DFT results

Crystal & Symmetry & System & Theory & Remark & Principal component of A(¹⁷⁷Hf) with the smallest absolute value [MHz] & Hafnium-177 hyperfine interaction tensor eigenvalue with the middle absolute value [MHz] & Principal component of A(¹⁷⁷Hf) with the largest absolute value [MHz] \\
\hline
monoclinic HfO2 & P21/c & tantalum–lanthanum complex (Ta_Hf–La_Hf), charge +1, spin 1/2, about C1 symmetry, nucleus: Hf with 7 O at 2.00 to 2.42 Å, 2.09 Å from the atom with the most spin & HSE06 & the isotropic part lacks core polarization & -22.8 & -24.8 & -26.9 \\